O2 on a Re(0001)-supported Ir monolayer precovered with 3/4 ML of oxygen was studied in PET-MAD (a learned potential), where its barrier to O2 dissociation equals 0.00 eV and its adsorption energy of dissociatively adsorbed O2 equals -0.767 eV.
the Cu Σ17(410) GB + 2 Cu vacancies (roomy site and tight site) was studied in r2SCAN (CP2K, on a learned potential's structure), where its specific resistance equals 0.271 fΩ m².